crystal & space group & system & theory & remark & result & measured \\
\hline
Y$_2$Sc$_2$In$_3$N$_7$ & Imm2, orthorhombic & nitrogen-site carbon (site 1 of 7), dopant: C, 14.3% & DFT (r2SCAN) & - & lattice parameter a 3.320 Å; cell parameter along the b axis 4.795 Å; c 23.04 Å; ⟨d⟩ from the doped site to its 6 NNs 2.370 Å; relative change in mean atomic volume 1.648 % & - \\
rutile HfO$_2$ & P4$_2$/mnm, tetragonal & (001) surface, film 8.0 angstroms in thickness & WC & - & electron affinity (EA) 1.94 eV & HfO2 (phase not stated): electron affinity 2.7 eV \\
CdTeMoO$_6$ & P-42$_1$m, tetragonal & two-dimensional crystal, 1 monolayer & PBE+D3(BJ) & - & electron affinity (EA) 4.77 eV & - \\
MoTeSe & C2/m, monoclinic & two-dimensional crystal, 2L & DFT (LDA) & - & reciprocal of the direction-averaged inverse hole effective mass 3.648 m_0 & - \\
MgPb$_3$O$_4$ & P4mm, tetragonal & lead-site thallium (site 3 of 3), 1 in every 12 substituted & LAK & doubtful & total magnetic moment per cell 0.913 μ_B & - \\
NiPtAs$_4$ & P2$_1$/c, monoclinic & arsenic-site germanium (next to 1 As, 2 Ni and 1 Pt), 1 in every 16 substituted & PET-MAD-S 1.6 (machine-learned potential) & - & substitution energy 0.41 eV & - \\
Ga2SeS & P-3m1 & sheet, 4 layers & PBEsol+D3(BJ) & - & calculated minimum direct energy gap 1.545 eV & - \\
BiSb & R3m, rhombohedral & - & revPBE & doubtful: the gap is so narrow that the bands may be crossed or inverted & calculated band gap 0.04 eV & - \\
C54-TiSi$_2$ & - & titanium-site tungsten, 1 in every 12 substituted & RPBE & - & density of states within about 0.4 eV of the Fermi energy 0.326 states/eV per atom & - \\
InGaSe$_2$ & Pm, monoclinic & two-dimensional crystal, 1 monolayer & HSE06@PBE & - & calculated band gap 2.48 eV & - \\
Li2AgBr3 & C2/m & (010) surface, 6.0 Å film & PBE+D3 & - & surface energy σ 0.45 J m⁻² & - \\
CSi$_3$ & P3m1, trigonal & silicon-site boron (next to 1 C), 1 in every 27 substituted & rev-vdW-DF2 & - & density of states within about 0.4 eV of the Fermi energy 0.150 states/eV per atom & - \\